First-principles data

Calculations on AlAgTl2F6 [Fm-3m] with DFT (r2SCAN) yield a total magnetic moment per atom of 0.00 μB per atom.

Calculations on silver aluminum sulfide [R-3m] with HSEsol yield a total magnetic moment per atom of 0.00 μB per atom.

With DFT (r2SCAN), we obtain for K3N5O2 [P-1] a total magnetic moment per atom of 0.00 μB per atom.

With DFT (r2SCAN), we obtain for Re3PS3 [R-3] a total magnetic moment per atom of 0.00 μB per atom.

With r²SCAN+rVV10, we obtain for La2O2Te [I4/mmm] a total magnetic moment per atom of 0.00 μB per atom.

With DFT (r2SCAN), we obtain for Rb3Cu8Se6 [C2/m] a total magnetic moment per atom of 0.00 μB per atom.

Calculations on Au3Ho [I4/mmm] with DFT-PBE (remark: 4f moments left out) yield a total magnetic moment per atom of 0.00 μB per atom.

With r²SCAN+U, we obtain for OsUAgO6 [P21] a total magnetic moment per atom of 0.00 μB per atom.

With rev-vdW-DF2, we obtain for OsN2Br2 [Fmm2] a total magnetic moment per atom of 0.00 μB per atom.

With DFT (r2SCAN), we obtain for CuYbGe [P63/mmc] a total magnetic moment per atom of 0.00 μB per atom.

Calculations on Be2Co5Mn [R-3m] with DFT (r2SCAN) yield a total magnetic moment per atom of 1.24 μB per atom.

With r²SCAN+rVV10, we obtain for lithium hydroxide [Ama2] a total magnetic moment per atom of 0.00 μB per atom.

Calculations on MnK4SCl4 [P3m1] with r²SCAN+rVV10 yield a total magnetic moment per atom of 0.00 μB per atom.

Calculations on HfPtCu [P-62m] with DFT (r2SCAN) yield a total magnetic moment per atom of 0.00 μB per atom.

Calculations on NaRuP3 [P213] with r²SCAN+rVV10 yield a total magnetic moment per atom of 0.00 μB per atom.

Calculations on FeAu3F6 [P-31m] with r²SCAN+U yield a total magnetic moment per atom of 0.00 μB per atom.